DFT results

NaLiB2C2 in P-6m2, 2 + 2 superlattice / r2SCAN / mean electron effective mass 0.30 electron masses
tetragonal ruthenium tungsten oxide RuWO4 in P-421m, (2,2) superlattice / r2SCAN / formation energy -1.79 eV per atom
A15 V3Sn in Pm-3n / HSEsol / density of states within about 0.4 eV of the Fermi level 0.898 states/eV per atom
orthorhombic Mo-W-Rh-Co compound MoWRhCo in Pmmm, (2,2) superlattice / r²SCAN+rVV10 / volume 13.6 Å³ per atom
orthorhombic W-Ir-Pt compound W2IrPt5 in Amm2 / r2SCAN / formation energy -0.22 eV per atom
cubic LaOH in F-43m / r2SCAN / volume 15.2 Å³ per atom
LiNbO3-type ZnGeO3 in R3c / PBEsol / formation energy -1.62 eV per atom
cubic gadolinium iridium carbide GdIr3C in Pm-3m / HSE06 / theoretical band gap 0.00 eV